Calculated properties

## Bi2SnS4 [No. 12]
r2SCAN+rVV10 results
NN Bi–S separation: 2.70 Å
NN Sn–S separation: 2.81 Å

## CsNa(BH4)2 [No. 166]
DFT-r2SCAN results
NN B–H separation: 1.22 Å
NN Na–H separation: 2.40 Å
NN Cs–H separation: 3.05 Å

## C9H16O5Si2 [No. 15]
r2SCAN+rVV10 results
NN H–C separation: 1.08 Å
NN C–O separation: 1.44 Å
nearest-neighbour spacing d(C–C): 1.50 Å
NN Si–O separation: 1.63 Å

## La5Ag5Zn2 [No. 12]
DFT-r2SCAN results
NN Ag–Zn separation: 2.65 Å
nearest-neighbour spacing d(Ag–Ag): 3.03 Å
NN La–Ag separation: 3.15 Å
NN La–Zn separation: 3.20 Å

## Zn3TeO6 [No. 148]
DFT-r2SCAN results
NN Te–O separation: 1.92 Å
NN Zn–O separation: 2.00 Å

## Na2CeSb2Se6 [No. 12]
r2SCAN+rVV10 results
NN Sb–Se separation: 2.82 Å
NN Ce–Se separation: 2.84 Å
NN Na–Se separation: 2.98 Å

## ZrNbAl2 [No. 123]
DFT-r2SCAN results
nearest-neighbour spacing d(Al–Al): 2.93 Å
NN Zr–Nb separation: 2.93 Å

## C30H30N2O16Y2 [No. 2]
r2SCAN+rVV10 results
NN H–O separation: 0.98 Å
NN H–C separation: 1.08 Å
NN C–O separation: 1.25 Å
NN N–C separation: 1.33 Å
nearest-neighbour spacing d(C–C): 1.38 Å
NN Y–O separation: 2.32 Å

## Ba4SnTe5 [No. 139]
r2SCAN+rVV10 results
NN Sn–Te separation: 3.29 Å
NN Ba–Te separation: 3.37 Å

## Tl2ThSnS4 [P2/m]
r2SCAN+rVV10 results
NN Th–S separation: 2.75 Å
NN Sn–S separation: 2.89 Å
NN Tl–S separation: 3.17 Å

## Fe2AuAl [No. 139]
DFT-r2SCAN results
NN Au–Al separation: 2.59 Å
nearest-neighbour spacing d(Fe–Fe): 2.59 Å

## CsGeICl2 [No. 8]
r2SCAN+rVV10 results
NN Ge–Cl separation: 2.34 Å
NN Ge–I separation: 2.94 Å
NN Cs–Cl separation: 3.77 Å

## Pd6Ge2S [No. 189]
DFT-r2SCAN results
NN Pd–Ge separation: 2.47 Å
NN Pd–S separation: 2.55 Å

## Na3Dy2(BO3)3 [Amm2]
DFT-r2SCAN results
NN B–O separation: 1.36 Å
NN Na–O separation: 2.29 Å
NN Dy–O separation: 2.30 Å

## C18H14N2O2S2 [No. 14]
r2SCAN+rVV10 results
NN C–H separation: 1.08 Å
NN C–N separation: 1.32 Å
NN C–O separation: 1.35 Å
nearest-neighbour spacing d(C–C): 1.38 Å
NN C–S separation: 1.72 Å

## Ba6RhPd [P-31c]
DFT-r2SCAN results
NN Ba–Rh separation: 3.09 Å
NN Ba–Pd separation: 3.21 Å

## SrCuTaS4 [No. 11]
r2SCAN+rVV10 results
NN Ta–S separation: 2.27 Å
NN Cu–S separation: 2.30 Å
NN Sr–S separation: 2.95 Å

## Cs2CeAcS4 [No. 10]
r2SCAN+rVV10 results
NN Ce–S separation: 2.90 Å
NN Ac–S separation: 2.99 Å
NN Cs–S separation: 3.50 Å

## Cu2NiGeS4 [No. 5]
DFT-r2SCAN results
NN Ge–S separation: 2.25 Å
NN Ni–S separation: 2.25 Å
NN Cu–S separation: 2.27 Å

## Au3Ge2Sb2 [No. 12]
DFT-r2SCAN results
NN Au–Ge separation: 2.50 Å
nearest-neighbour spacing d(Ge–Ge): 2.50 Å
NN Au–Sb separation: 2.79 Å

## Cs4CuGe2O7 [No. 2]
DFT-r2SCAN results
NN Ge–O separation: 1.72 Å
NN Cu–O separation: 1.97 Å
NN Cs–O separation: 2.95 Å

## C17H13N3O [No. 2]
r2SCAN+rVV10 results
NN C–H separation: 1.08 Å
NN C–O separation: 1.22 Å
NN C–N separation: 1.26 Å
nearest-neighbour spacing d(C–C): 1.38 Å

## SrAgSn3 [No. 63]
DFT-r2SCAN results
NN Ag–Sn separation: 2.68 Å
NN Sr–Sn separation: 3.67 Å

## Sc2Cu3Al5 [Cmc21]
DFT-r2SCAN results
NN Cu–Al separation: 2.43 Å
NN Sc–Cu separation: 2.70 Å
NN Sc–Al separation: 2.89 Å

## C22H42Si2 [No. 2]
r2SCAN+rVV10 results
NN C–H separation: 1.09 Å
nearest-neighbour spacing d(C–C): 1.22 Å
NN Si–C separation: 1.84 Å

## Ba2FeSe3 [No. 62]
r2SCAN+rVV10 results
NN Fe–Se separation: 2.42 Å
NN Ba–Se separation: 3.25 Å

## hexagonal TbPdAl
DFT-r2SCAN results
NN Pd–Al separation: 2.64 Å
NN Tb–Pd separation: 2.95 Å

## AgBSe2 [No. 2]
r2SCAN+rVV10 results
NN B–Se separation: 1.94 Å
NN Ag–Se separation: 2.51 Å
NN Ag–B separation: 2.53 Å

## NaCu2ZrCl8 [P-1]
r2SCAN+rVV10 results
NN Cu–Cl separation: 2.22 Å
NN Zr–Cl separation: 2.43 Å
NN Na–Cl separation: 2.72 Å

## La5SnBi2 [Pbam]
r2SCAN+rVV10 results
NN La–Sn separation: 3.11 Å
NN La–Bi separation: 3.38 Å

## Sr5Ga2Sn5 [No. 12]
DFT-r2SCAN results
NN Ga–Sn separation: 2.64 Å
nearest-neighbour spacing d(Sn–Sn): 3.22 Å
NN Sr–Ga separation: 3.40 Å
NN Sr–Sn separation: 3.44 Å

## Co2Ga2Ge [P-3m1]
DFT-r2SCAN results
NN Co–Ge separation: 2.38 Å
NN Co–Ga separation: 2.44 Å